Computed values

| Compound | Space group | System | Theory | Remark | Result |
|---|---|---|---|---|---|
| Co1 Ni1 Si4 | P4/mmm, no. 123 | under uniaxial strain of -2.25% in the [100] direction | MACE-MPA-0 (machine-learned potential) | - | cell volume per atom 13.1 Å^3/atom |
| WHfSTe3 | - | sheet | r2SCAN meta-GGA | doubtful | WF 5.26 eV |
| WMo3O12 | Pm | -2.4% uniaxial strain along [100] | rev-vdW-DF2 | - | harmonic mean of the directional hole effective masses 1.711 m_0; E_strain 4.787 meV atom⁻¹; stress along the uniaxial loading direction (positive for tension) -5.113 GPa |
| HfTaNb2N4 | Pmm2 | -0.5% biaxial strain in the (001) plane | DFT-LDA | - | unit-cell edge length a 2.960 angstrom; b 5.438 angstrom; c 5.174 angstrom; calculated density 11.99 g/cm^3; average nearest-neighbor distance 2.175 angstrom; shortest Nb nearest-neighbour distance 2.180 angstrom |
| Pb1 Se3 Zr1 | R3m, no. 160 | - | rev-vdW-DF2 | - | cell volume per atom 27.2 Å^3/atom |
| CaVAsO6 | Cm | +0.5% biaxial strain in the (001) plane | r2SCAN meta-GGA | - | unit-cell edge length a 10.40 angstrom; b 3.728 angstrom; c 6.869 angstrom; calculated density 3.362 g/cm^3; average nearest-neighbor distance 1.765 angstrom; shortest O nearest-neighbour distance 1.624 angstrom |
| CeMg2Si2-type BaPd2As2 | - | - | LDA (VWN) | - | electronic DOS in a window of about ±0.2 eV centered on the Fermi energy 0.483 states/eV per atom |
| W2TiMoSe8 | Pmm2 | at 1.5 GPa | r²SCAN+D3(BJ) | - | electronic DOS in a window of about ±0.4 eV centered on the Fermi energy 0.244 states/eV per atom |